Calculated properties

## Fe3Ge2Rh3Si [#174]
DFT (PBEsol) results
formation energy from the elements: -0.30 eV per atom